Calculated properties

[r²SCAN+rVV10] trigonal Te (P3121), interstitial Co: Bader charge of the Co atom in charge state +1 = 0.36 e, Bader charge of the Co atom in charge state 0 = 0.21 e
[HSE06 hybrid DFT] diamond cubic Si (Fd-3m), Te on Si's site next to a vacancy of Si, in its lowest form at each charge: ΔV_rel (q = +1, E_F = E_V) = -5.2 Å^3, defect relaxation volume in charge state +1 at E_F = E_CBM = -8.1 Å^3, lowest (most negative or least positive) strain derivative of the formation energy among defect orientations, (001) biaxial tension, charge state +1, Fermi level at the valence band maximum = -17 meV/%, (dE_f/dε_∥)_max over orientations, (001) biaxial strain, tension positive, q = +1, E_F = E_VBM = 155 meV/%, rate of change of the formation energy with uniaxial-stress tensile strain along [110], q = +1, Fermi energy at the valence band edge, lowest value over orientations = -26 meV/%, max ∂E_form/∂ε for [110] uniaxial stress, tension positive, maximum taken over orientations, charge state q = +1, ε_F = VBM = 171 meV/%
[HSE06 on r²SCAN geometries] amorphous indium-zinc oxide (1:3 In:Zn), In atom (bonded to 6 O; 2.93 Å from the defect) at interstitial H (charge -1; as H on metal; nearest metals Zn at 1.6 Å, Zn at 1.7 Å, Zn at 2.7 Å, In at 2.9 Å and Zn at 3.2 Å) (remark: such values missed their lab check, which had only other elements; a learned potential made the glass; usually not the lowest form at this charge; includes a lasting rearrangement of the glass): ¹¹⁵In quadrupolar coupling constant C_Q = -274 MHz
[PBEsol on r²SCAN+rVV10 geometries] periodic (101) heterostructure of rutile-structured TiO2 and SnO2, 3 cation layers alternating with 1, unstressed Pc phase, parent rutile axes (remark: this method missed its lab check; the rutile cell can't hold a distortion that may lower it): a-axis high-frequency permittivity ε_∞ = 6.19, high-frequency relative permittivity ε_∞ in the b direction = 6.24, optical permittivity ε_∞ along c = 7.25
[DFT (PBEsol)] β-Si3N4(0001) covered with NH2 (6.0 nm⁻²) and NH (6.0 nm⁻²), band of the Si-N stretch of NH2 bonded to Hf and Si (4 modes per cell) at the reacting site after the step N-H* + HfCl4 → N-HfCl3* + HCl, slab model with a cell area of 1.5 nm² (remark: such values missed their lab check in r2SCAN+rVV10; the product may have lower forms): ω_harm (intensity-weighted mean) = 787 cm⁻¹
[HSE06 hybrid DFT] cristobalite-like GeSe2 (I-42d), Pt on Ge's site (remark: spin-orbit coupling matters here, and is left out; less sure for a partly filled d or f shell; a lower state may be missing; the host's gap may be too narrow): E(0/+) - E_VBM = 0.17 eV, E_CBM - E(0/+) = 2.27 eV, E(−/0) - E_VBM = 0.99 eV, E_CBM - E(−/0) = 1.45 eV
[a mean-field microkinetic model on r²SCAN+rVV10//rev-vdW-DF2 (worse than guessing on published processes)] thermal ALD of CuAl2 on Al/Cu-terminated θ-CuAl2(101) from Cu(acac)2, then Al(CH3)2Cl, then H2, doses: 10 Pa for 2 s then 100 Pa for 10 s then 100 Pa for 10 s, with 5 s purges, acac: acetylacetonate (remark: this model missed its lab check; growth from the precursor alone may be false; the precursor already loosens a ligand as it lands; the model has no sink for the precursor's carbon, so any that stays limits growth; saturation is unsure, as dense layers rebuild the surface; no growth of CuAl2, with solid Al2O3 favoured; that may be false, as this functional puts deposition too far uphill): net Al growth per cycle at 100 °C = 0.00 atoms/nm², net Cu growth per cycle at 100 °C = 0.00 atoms/nm²
[HSE06 ΔSCF on r²SCAN geometries] magnesium oxide, Pd substituting for Mg, charge +2, atom: Mg with 6 O at 2.06 to 2.14 Å, 3.0 Å from the defect (remark: such values missed their lab check, which had only other elements; the frozen core may make Mg's shifts 10 to 20% too large): ΔBE(Mg 2p) vs. defect-free bulk = 0.80 eV
[HSE06 ΔSCF on r²SCAN+rVV10 geometries] (0001)-oriented AlN with three-quarters of a monolayer of fluorine atoms, referenced to the topmost aluminum layer, C atom (bonded to 3 H and C; C-C 1.55 Å) of intact adsorbed ZnEt2, areal coverage of 1.00 per square nanometer (remark: its lab check passed, but had no case like this; the slab has an unscreened polarization field; the slab's own field lowers the top's lines by roughly 0.55 eV against the substrate's; at best metastable, as a reacted form is lower; a bond of the surface opens): BE(C 1s) relative to E_vac of the surface prior to adsorption (single-line experimental calibration) = 291.50 eV
[r²SCAN+rVV10] initially bare Ag(111), after adsorbing 20.8 F per nm², removal of one surface atom as Ag(g), 0.86 nm² cell (remark: not checked against measurements; a rebuilt layer, which a real surface needn't reach; an upper bound): E_rem, lowest value among the sites found, any ligands sourced from the surface = 3.65 eV
[PBEsol on HSE06 geometries] bixbyite In2O3 (Ia-3), Mo on In's site, charge +2, spin 1/2, on the In site with 6 O at a mean 2.19 Å, about C2 symmetry, nucleus: In with 6 O at 2.10 to 2.30 Å, 3.87 Å from the atom with the most spin, mean of 2 alike: ¹¹⁵In nuclear quadrupole coupling constant = -156 MHz, integrated spin magnetization in the atom's Voronoi volume = 0.003 electrons
[LC-ωPBE-D3(BJ)/SMD//B3LYP-D4] aqueous-phase HF plus H3O⁺ step cleaving the Ge-Ge bond of Ge(GeH3)2(OH)-GeH3 (cluster representation of germanium), extra explicit H2O: 3, etchant: 1 M and preassociated, path: direct, adduct-free, not the lowest found (remark: this method missed its lab check; ωB97M-V's barriers for Ge and SiGe are far above those from measured etch rates): Gibbs free energy barrier at 25 °C (largest rise from the reactants or any preceding minimum) = 170.7 kJ/mol
[harmonic transition-state theory on rev-vdW-DF2] CH3OH* → CH3O* + H* on Ru(0001) precovered with 9.8 CO/nm², periodic surface cell of 1.02 square nanometres (remark: this method missed its lab check on clean surfaces' barriers; the barrier may be too high, as the path starts above the reactants' lowest state; any barrier to entering the layer is left out): decadic logarithm of the reactive sticking coefficient at 300 °C in the absence of blocking by the layer = -3.4
[optB86b-vdW on r²SCAN geometries] Pd2Si (P-62m), Ti migration by the vacancy mechanism, on Pd's site, paired with a vacancy of Pd (remark: not checked against measurements; activation energies built on it missed their lab check): migration barrier within the (001) plane = 1.51 eV, highest saddle-point energy for solute jumps, relative to the most stable solute–vacancy pair = 1.51 eV
[r²SCAN with semicore states] amorphous In-Ga oxide (In:Ga = 1:2), O atom (bonded to 1 In and 2 Ga at 1.83 to 2.11 Å), defect-free, quenched sample 8 (remark: such values missed their lab check; a learned potential made the glass): ¹⁷O QCC (C_Q) = 5.05 MHz
[r2SCAN meta-GGA] interstitial hydrogen close to the interface between pseudomorphic Al0.5Ga0.5N and GaN(0001), 2.6 Å into the Al0.5Ga0.5N from interface 2, the N face, (000-1), of GaN against Al0.5Ga0.5N, bonded to 1 Ga + 1 N at charge +1, bonded to 1 Al + 2 Ga at charge -1, Fermi level at the VBM of GaN, against H2 molecules (remark: one site in one model; not checked against measurements): E_f (q = +1) = 0.01 eV, E_f (q = 0) = 2.91 eV, E_f (q = -1) = 4.18 eV